Ta₂NbRh₃ [Pmma] was studied in r2SCAN, where its CIE L* equals 81, its color coordinate a* equals 1, its yellowness (b*) equals 1 and its CIELAB chroma C* equals 2.